Calculated properties

1. Ga₂Ba₃Si₂ (Immm): DFT (r2SCAN) perceptual lightness L* 69, CIELAB red-green coordinate a* 2, yellowness (b*) -5, chroma in the CIE L*a*b* colour space 6
2. Sn₄Pt₄Ca₃ (I4̄3m): DFT (r2SCAN) Ca 3d partial density of states at the Fermi level per eV per Ca atom 0.45, Pt 5d partial density of states at the Fermi level per eV per Pt atom 0.34, Sn 5s partial density of states at the Fermi level per eV per Sn atom 0.029, Sn 5p partial density of states at the Fermi level per eV per Sn atom 0.53
3. VSrI₄ (C2/m): hybrid DFT (HSE06) calculated band gap E_g 3.75 eV
4. Rh₂LaB₂C (I4/mmm): DFT (r2SCAN) average Bader charge of La 1.73 e, average Bader charge of Rh -0.44 e, average Bader charge of B 0.74 e, average Bader charge of C -2.34 e
5. Ti₂ScO₅ (Cc): r2SCAN+U pressure coefficient of the band gap dE_g/dP -13.9 meV/GPa, calculated volumetric deformation potential of the energy gap 2.59 eV, calculated volume deformation potential of the minimum direct band gap 2.65 eV, d ln μ/d ln V of the magnetic moment μ -0.01, bulk modulus B 186 GPa
6. Pt₂RuZr (P4/mmm): DFT (r2SCAN) average volume per atom 15.8 Å^3/atom
7. BaCa2Ga4 (Immm): DFT (r2SCAN) ħω_p (intraband, unscreened) 3.01 eV, lowest of the three principal unscreened plasma energies 2.49 eV, lowest plasmon energy ħω_pl 10.94 eV, percentage of solar radiation absorbed by an opaque slab 52 %, VLT (10 nm film) 35 %, hyperbolic spectral bandwidth Δ(ħω) 0.00 eV
8. Lu₂CH₂ (P3̄m1): DFT (r2SCAN) ħω_p (intraband, unscreened) 1.91 eV, lowest of the three principal unscreened plasma energies 1.78 eV, lowest plasmon energy ħω_pl 0.59 eV, onset of interband transitions 0.96 eV, extent of the optically clear region above the plasmon energy 0.36 eV, percentage of solar radiation absorbed by an opaque slab 69 %
9. Ba2AgIn7 (P-4m2): DFT (r2SCAN) ΔE_f -0.48 eV atom⁻¹
10. SrPd3Ga9 (C2/m): DFT (r2SCAN) ε′(633 nm) -13, imaginary permittivity ε″ at 633 nm 29
11. C₁₆H₁₃ClO₂ (P2₁): r2SCAN+rVV10 average Bader volume per C atom 10.2 Å3, average Bader volume per H atom 6.2 Å3, average Bader volume per O atom 16.1 Å3, average Bader volume per Cl atom 30.8 Å3
12. Mg₅Sb (Cmmm): DFT (r2SCAN) electronic density of states N(E_F) with SO coupling 0.38 per eV per atom
13. Co₂Zr₉P₄ (P4/mbm): DFT (r2SCAN) principal component of the electric field gradient at the cobalt site -0.75 ×10²¹ V/m², EFG asymmetry (Co) 0.41, Co quadrupolar coupling constant C_Q (absolute value) 7.66 MHz, maximum cobalt nuclear quadrupole resonance (NQR) frequency 1.61 MHz, principal component of the electric field gradient at the phosphorus site 0.70 ×10²¹ V/m², EFG asymmetry (P) 0.78
14. NbCo4Au (F-43m): DFT (r2SCAN) average Bader volume per Nb atom 13.4 Å3, average Bader volume per Co atom 11.3 Å3, average Bader volume per Au atom 18.6 Å3
15. MnMgB₄ (Cmmm): DFT (r2SCAN) ε_2 at 0.5 eV excluding the intraband (Drude) term 11, ε_2 at 0.75 eV excluding the intraband (Drude) term 13, ε_2 at 1 eV excluding the intraband (Drude) term 16, ε_2 at 1.25 eV excluding the intraband (Drude) term 12, ε_2 at 1.5 eV excluding the intraband (Drude) term 14, ε_2 at 2 eV excluding the intraband (Drude) term 18
16. SnCeCs₂S₄ (P2/m): r2SCAN+rVV10 conduction-band effective mass along b 5.7 mₑ